Simulation summary

compound  space group  case  functional  remark  result  observed
B2 C1 Dy1 Ni2  I4/mmm  -  r²SCAN  -  energy of formation -0.58 eV per atom  -
ThCu<sub>5</sub>Sn(0 1 1) surface  Pnma  -  r2SCAN+rVV10  -  surface energy 1.66 J/m²  -
Ca<sub>2</sub>Cu<sub>9</sub>Au  P-6m2  -  r²SCAN  -  resistivity at 300 K 7.1 μΩ cm  -
FeBe<sub>4</sub>  I4/m  -  r²SCAN  -  density 3.67 g/cm³; energy above competing phases 91 meV/atom; cohesive energy 4.02 eV/atom; states at Fermi level 0.16 per eV per atom  -
Ba<sub>2</sub>SrPd<sub>2</sub>(02-21) surface  R-3  -  r²SCAN  perhaps lowered by a distortion  surface energy 0.48 J/m²  -
BiSb<sub>3</sub>  R-3m  -  r²SCAN  -  bulk modulus 32 GPa  -
quartz-type BPO4  P3121  -  r2SCAN+rVV10  -  density 3.10 g/cm³; energy above competing phases 18 meV/atom; cohesive energy 6.04 eV/atom  density 3.05 g/cm³ (high-pressure trigonal, quartz form, experimental density)
yttrium tungstate (Y<sub>2</sub>W<sub>3</sub>O<sub>12</sub>)  R-3c  -  r²SCAN  -  volume 21.9 Å³ per atom  -
GaAl<sub>2</sub>F<sub>7</sub>  Pmc2<sub>1</sub>  -  r²SCAN  -  net moment 0.00 μB per atom  -
CsZnGaTe3  C2/c  -  r²SCAN  -  volume 36.4 Å³ per atom  -
Pb<sub>4</sub>MgSeS<sub>4</sub>  C2/m  -  r2SCAN+rVV10  -  energy of formation -0.83 eV per atom  -
NdTiTaO<sub>6</sub>  Pc  -  r2SCANh  -  energy of formation -3.47 eV per atom  -
Hf4AsN4Br2  R3m  -  r2SCAN+D4  -  bulk modulus 70 GPa  -
Ti<sub>2</sub>InN(20-21) surface  P6<sub>3</sub>/mmc  -  r²SCAN  -  surface energy 1.63 J/m²  -
BiZnAlS4  P4/nnc  wavelength: 355, thickness: 2000, diameter: 80, bias: 5, gap: HSE06, bands: semilocal  HSE06, with r2SCAN's spin-orbit correction  -  calculated band gap in the photodiode 1.57 eV  -
In<sub>4</sub>Ge<sub>4</sub>O<sub>13</sub>F  Imm2  spin-restricted  r²SCAN  -  density 6.79 g/cm³; cohesive energy 4.65 eV/atom; states at Fermi level 0.072 per eV per atom  -